We ran transition-state theory on r2SCAN+rVV10 on a single ruthenium adatom at an A-type step, with its square microfacet, on Ir(111) (remark: this method missed its lab check on barriers; functionals disagree on its spin; the prefactor is assumed, and may be tenfold off) and found that its rate per path of descending the step by exchange (25 °C) is 780 s⁻¹, its rate per path of descending the step by exchange (100 °C) is 63000 s⁻¹, its rate per path of descending the step by exchange (250 °C) is 9.4e+06 s⁻¹ and its rate per path of descending the step by exchange (400 °C) is 1.5e+08 s⁻¹.
We ran r2SCAN-D4/SMD//B3LYP-D4 with 12 explicit outer waters on the aqueous equilibrium [Pt(OH)3(H2O)3]⁺ ⇌ [Pt(OH)4(H2O)2] + H⁺ (remark: the same calculation in ωB97M-V/SMD missed its lab check; the method's mean absolute error on like measurements is 2.6 log units) and found that its pKa at 25 °C is 2.8.
We ran LC-ωPBE-D3(BJ)/SMD//B3LYP-D4 on the aqueous cleavage of the Si-Cl bond of Si(SiH3)3-Cl (a cluster model of silicon after a halogen's etch) by H3PO4 (3 further explicit waters, etchant at 1 mol/L, associative path) (remark: this method missed its lab check) and found that its Gibbs energy of the reactant complex relative to the separated reactants (25 °C) is 26.0 kJ/mol, its Gibbs energy of the first transition state relative to the separated reactants (Si-O forms, 25 °C) is 29.3 kJ/mol, its Gibbs energy of the intermediate relative to the separated reactants (adduct, 25 °C) is 20.2 kJ/mol and its Gibbs energy of the product complex relative to the separated reactants (25 °C) is 18.3 kJ/mol.
We ran PBEsol on CrB-type zirconium monosilicide (remark: not checked against measurements) and found that its ballistic conductance per area (across the (111) plane) is 0.318 ×10¹⁵ S/m² and its ballistic conductance per area (mean over all planes) is 0.330 ×10¹⁵ S/m².
We ran r2SCAN+rVV10 on the α-PbO2-type polymorph of TiO2 with 1 substitutional Zn (Ti site) and 1 O vacancy per 8 TiO2 units (lowest arrangement found, stress-free) (remark: this method missed its lab check; these methods wrongly put other TiO2 phases below rutile; the α-PbO2-type cell's phonons weren't tested) and found that its energy relative to the rutile phase is 4.8 meV per formula unit.
When a H–C defect pair (H_i–C_O) in ordered Hf0.5Zr0.5O2 (space group Pc, monoclinic) (polar orthorhombic phase, Hf and Zr in alternate (001) planes, charge 0, spin 1/2, on the O site with 2 Hf and 1 Zr at a mean 2.11 Å, about C1 symmetry, nucleus: O with 2 Zr at 2.03 to 2.14 Å and 1 Hf at 2.18 Å, 2.76 Å from the atom with the most spin) is calculated with HSE06 (remark: this charge is never the stable one), the net p spin on the atom (in its PAW sphere) is 0.031 electrons.
When the aqueous conversion of [NbO(NH2OH)(OH)3(H2O)] (distorted octahedral, singlet, ligand bound by 1 O on N, protonated at amine N) to [NbO(NH2O)(OH)2] (trigonal bipyramidal, singlet, ligand bound by 1 O on N and 1 amine N) (balanced by liquid water; ligand, in any protonation state: hydroxylamine) is calculated with LC-ωPBE-D3(BJ)/SMD//B3LYP-D4 with no outer waters (remark: not checked against measurements), the standard Gibbs energy change at 25 °C is -13.3 kJ/mol.
When one Ga atom on free-standing monolayer 1H-WS2 with two S vacancies, one in each face and as close as they can be (where it lands) is calculated with r2SCAN+rVV10, the Bader charge of Ga is 0.43 e, the Hirshfeld moment of Ga is 0.04 μB, the net spin moment is 1 μB and the shortest Ga-W distance is 3.12 Å.
We ran r2SCAN on polar orthorhombic (Pca21) HfO2 with Mn on 9.38% of the cation sites and compensating vacancies on 4.69% of the O sites (stress-free, one quasi-random Hf29Mn3O61 cell, uniform polarization reversal with the polar and spacer layers swapping roles) (remark: not checked against measurements; the polar phase is strongly distorted) and found that its switching barrier is 53.2 meV per formula unit, its energy of the reversed state relative to the start, with the dopants left in place is 49.3 meV per formula unit and its spontaneous polarization (half the charge switched along c) is 37.2 μC/cm².
When the MoNCl2(a) + H(a) → MoNCl(a) + HCl(a) step on a β-Mo2N(001) slab with both Mo and N in the terminating layer is calculated with r2SCAN+rVV10//rev-vdW-DF2 (remark: this method puts whole depositions too far uphill), the reaction energy (each species adsorbed separately) is 1.86 eV.
When Ruddlesden-Popper Sr3Ti2O7 with 1 La for Sr and 1 Al for Ti in 2 formula units (lowest arrangement found, stress-free, space group Pm, the ideal Ruddlesden-Popper cell's axes a ≤ b) is calculated with PBEsol (remark: the same calculation in PBEsol on the r2SCAN+rVV10 structure missed its lab check), the optical permittivity along a is 5.18, the optical permittivity along b is 5.18 and the optical permittivity along c is 5.08.
When the reaction SbH2(g) + e⁻ → SbH⁺(g) + H⁻(g) + e⁻ is calculated with CCSD(T)//ωB97X-D3(BJ) (remark: not checked against measurements), the thermochemical threshold energy at 0 K is 10.48 eV.
When the gas-phase DEA channel GeCl2(OH)2 + e⁻ → GeCl2(OH)⁻ + OH is calculated with CCSD(T)//ωB97X-D3(BJ) (remark: not checked against measurements), the thermochemical threshold energy at 0 K is 0.84 eV.
When one NO molecule in hydrogenated amorphous silicon carbide (SiC:H) with 42% H (modelled as Si40C44H60) (at one cell's bottleneck, in a ring of 9 Si and 9 C atoms, centred 1.74 Å from the nearest atom of the undisturbed glass, closest contact O to H 1.89 Å, at the transition state) is calculated with r2SCAN+rVV10 (remark: the glass is a bond-switching model; the search can miss sites where the gas takes an electron or reacts; for the intact gas, which may also react with the glass; the gas is partly an ion, which semilocal DFT favours; the barrier is only a lower bound for its path; a lower path may be missing), the harmonic wavenumber of the guest with the glass held still (highest mode) is 1650 cm-1, the harmonic wavenumber of the guest with the glass held still (2nd highest mode) is 440 cm-1, the harmonic wavenumber of the guest with the glass held still (3rd highest mode) is 310 cm-1, the harmonic wavenumber of the guest with the glass held still (4th highest mode) is 230 cm-1 and the harmonic wavenumber of the guest with the glass held still (5th highest mode) is 170 cm-1.
When CO2 adsorbed on Ru(0001) precovered with 5.9 O per nm² (1.02 nm² cell) is calculated with rev-vdW-DF2 (remark: this method missed its lab check on clean surfaces; it binds differently on the clean surface), the change in adsorption energy from the clean surface (positive if weaker) is 0.18 eV.
We ran LAK on r2SCAN geometries on an O atom (bonded to 1 In and 3 Zn at 1.93 to 2.32 Å) in amorphous In-Ga-Zn oxide (In:Ga:Zn = 4:2:3) (defect-free, quenched sample 4) (remark: such values missed their lab check; a learned potential made the glass) and found that its quadrupole coupling C_Q of ¹⁷O is 2.84 MHz.
We ran r2SCAN on a Ga atom (bonded to 4 O; to 5 O without the defect; 2.31 Å from the defect) at an O vacancy (charge 0; the missing O was bonded to 2 Ga and 3 Zn; nearest metals Zn at 1.7 Å, Ga at 1.7 Å, Ga at 2.3 Å, Zn at 2.4 Å and Zn at 2.5 Å) in a-InGaZnO4 at a low density of 5.53 g/cm³ (remark: not checked against measurements; a learned potential made the glass; with the core hole its sign may differ) and found that its initial-state Ga 1s binding-energy shift (relative to its element's mean in the defect-free film) is 0.34 eV and its initial-state Ga 1s binding-energy shift (relative to the same atom without the defect) is 0.32 eV.
We ran harmonic transition-state theory on r2SCAN+rVV10//rev-vdW-DF2 on the reaction SiClF* → SiCl* + F* on Ni/Si-terminated NiSi(111) (remark: the same calculation in rev-vdW-DF2 missed its lab check on barriers; the surface itself rearranges) and found that its log10 of the forward rate constant in s⁻¹ (200 °C) is 8.7, its log10 of the forward rate constant in s⁻¹ (300 °C) is 9.3, its log10 of the forward rate constant in s⁻¹ (400 °C) is 9.8 and its log10 of the backward rate constant in s⁻¹ (300 °C, per site at unit coverages) is 0.9.
When O ingress at the Si-terminated (10-12) face of TaSi2 (1.0 O atoms/nm², from its most stable site on the surface to that up to 2.15 Å deep) is calculated with BEEF-vdW + harmonic transition-state theory on rescaled rev-vdW-DF2 geometries and vibrations (remark: not checked against measurements; a lower route may have been missed), the log10 of the rate constant in s⁻¹ (200 °C) is -22.4, the log10 of the rate constant in s⁻¹ (300 °C) is -16.2 and the log10 of the rate constant in s⁻¹ (400 °C) is -11.9.
We ran scalar-relativistic CCSD(T) on an isolated system of one neutral molybdenum atom and one neutral indium atom (lowest electronic state found, head-on collision, by centre-of-mass energy) (remark: not checked against measurements) and found that its distance of closest approach (at 1 eV) is 2.193 Å, its distance of closest approach (at 3 eV) is 2.033 Å, its distance of closest approach (at 100 eV) is 1.203 Å, its distance of closest approach (at 300 eV) is 0.939 Å, its distance of closest approach (at 1000 eV) is 0.700 Å and its distance of closest approach (at 3000 eV) is 0.4983 Å.
We ran r2SCAN on an O vacancy–NH complex near the amorphous SiO2/amorphous InGaZnO4 interface (model 2) (1.2 Å into the amorphous InGaZnO4 from interface 1) (remark: one site in one model; not checked against measurements) and found that its binding energy (positive if bound) relative to a free NH radical (charge +1 before and after) is 3.84 eV and its binding energy (positive if bound) relative to a free NH radical (charge 0 before and after) is 5.37 eV.
We ran r2SCAN+rVV10 on the etch step (*Ge)(*GeF)(*Si)SiF + F2(g) → (*Ge)(*GeF)SiF2 + *SiF (F2 breaking the Si-Si back bond) on (2×1)-reconstructed Si0.5Ge0.5(100) surface with each dimer atom terminated by one fluorine atom (at the Si that starts bonded to F at 1.59, Si at 2.35, Ge at 2.39 and Ge at 2.47 Å, whose 2.35 Å bond breaks, 1.22 nm² cell) (remark: its k-points omit Γ, so the gap may be too wide; one random arrangement of the alloy) and found that its highest occupied level of the slab (before the step, relative to vacuum) is -7.05 eV, its lowest unoccupied level of the slab (before the step, relative to vacuum) is -5.64 eV, its highest occupied level of the slab (after the step, with any gaseous product gone, relative to vacuum) is -7.09 eV and its lowest unoccupied level of the slab (after the step, with any gaseous product gone, relative to vacuum) is -5.47 eV.
When the reaction S(O)2(OH)(OOH) + Si(OH)2(SiH3)2 → H2SO4 + Si(OH)2(SiH3)(OSiH3) in aqueous solution (undissociated molecules at 1 mol/L in pure water, no explicit solvent) is calculated with DLPNO-CCSD(T)/CBS//B3LYP-D4 plus ωB97M-V/SMD solvation (remark: checked against only a few measurements), the Gibbs energy of reaction at 25 °C is -575.8 kJ/mol.
When Pt_2/1T-SnS2 (monolayer) (lowest form found, including any reaction with the surface) is calculated with rev-vdW-DF2 (remark: the same calculation in r2SCAN+rVV10 missed its lab check; it reacts with the surface, and a lower structure may well be missing), the binding energy per atom against isolated adatoms (positive if bound) is 0.26 eV and the energy per atom relative to the bulk metal is 0.59 eV.
When a Si atom (bonded to 3 Cl, and to N of the surface) of intact adsorbed Si2Cl6 on clean TiN(100) surface (coverage 0.86 per nm²) is calculated with PBEsol ΔSCF on r2SCAN+rVV10 geometries (remark: its lab check passed, but had no case like this; partly dissociated, with a bond stretched by over 18%), the core-level Si 2p3/2 binding energy (from the Fermi level, calibrated to one measured line) is 100.91 eV.
When the reaction MoO2Cl2 → MoOCl2* + O* at a full inhibitor layer of methanethiol (bound by MeSH → CH3S* + ½ H2; 7.8 per nm²) on clean molybdenum (110) surface (1.54 nm² cell, gas at 10 Pa) is calculated with transition-state theory on optB88-vdW//r2SCAN+rVV10 (remark: not checked against measurements; from a constrained structure, not a true saddle; the adsorbed precursor is ionized, so this holds only at about one per cell; the top may be a constrained point on the way into the layer; with estimated vibrations), the Arrhenius activation energy of the reaction from the adsorbed state (400 °C) is 0.93 eV, the log10 of the rate constant of the reaction from the adsorbed state in s⁻¹ (400 °C) is 5.2 and the log10 of the forward rate per site in s⁻¹, ignoring the reverse reaction (400 °C) is 0.4.
When an In atom (bonded to 5 O and 1 H; to 5 O without the defect; 1.89 Å from the defect) at an O vacancy holding two H (charge 0; as two H on metals; the missing O was bonded to 3 In and 1 Zn; nearest metals In at 2.0 Å, In at 2.5 Å, Zn at 2.5 Å, In at 2.7 Å and In at 2.8 Å) in amorphous 5:1:3 indium-gallium-zinc oxide is calculated with LAK on r2SCAN geometries (remark: such values missed their lab check, which had only other elements; a learned potential made the glass; includes a lasting rearrangement of the glass), the quadrupole coupling C_Q of ¹¹⁵In is 190 MHz.
When substitutional N on the O site (N_O) in C-type yttrium oxide (charge +2, spin 1/2, about C1 symmetry, nucleus: Y with 5 O at 2.20 to 2.27 Å and 1 N at 2.30 Å, 2.3 Å from the atom with the most spin) is calculated with DD-PBE0 on HSE06 geometries (remark: the isotropic part lacks core polarization), the isotropic ⁸⁹Y hyperfine coupling a is 5.17 MHz and the axial ⁸⁹Y hyperfine coupling b (A∥ = a + 2b) is 0.29 MHz.
We ran r2SCAN on the Σ3 (110) twist grain boundary in rock-salt MgO (remark: not checked against measurements) and found that its work of separation to the crystal's plain, relaxed faces is 2.43 J/m² and its work of cleaving the perfect crystal on the boundary's planes is 4.96 J/m².
When F_O in amorphous In-Ga-Zn-O (In:Ga:Zn = 10:1:1) (at an O site originally bonded to In at 2.09 Å, In at 2.15 Å, In at 2.26 Å, In at 2.42 Å) is calculated with DD-PBE0 (remark: a learned potential made the glass; not checked against measurements; one site in one model), the reaction energy of filling the O vacancy (negative if favourable) (from ½F2, charge 0 when empty and +1 when filled, Fermi level at the conduction band minimum) is -4.20 eV and the reaction energy of filling the O vacancy (negative if favourable) (from ½F2, charge +2 when empty and +1 when filled, Fermi level at the conduction band minimum) is -4.58 eV.
When an O atom (neighbours Ga at 1.80 Å (which has 3 O), Zn at 1.93 Å (4 O), In at 2.18 Å (6 O); 4.39 Å from the defect) at an O vacancy holding one H (charge 0; as H on metal; the missing O was bonded to 1 In and 2 Ga; nearest metals Ga at 1.9 Å, In at 2.1 Å, Ga at 2.6 Å, Zn at 2.7 Å and In at 3.3 Å) in amorphous In-Ga-Zn oxide (In:Ga:Zn = 1:2:1) is calculated with LAK on r2SCAN geometries (remark: a learned potential made the glass; this form is never the stable one in HSE06), the net s spin on the atom (in its PAW sphere) is 0.003 electrons and the net p spin on the atom (in its PAW sphere) is 0.043 electrons.
We ran PBE0-D3(BJ)//ωB97X-D3(BJ) on the electron-induced ion-pair dissociation of gaseous Rh(C2H4)2 into C2H4⁺ and Rh(C2H4)⁻ (remark: not checked against measurements) and found that its thermochemical threshold energy at 0 K is 11.26 eV.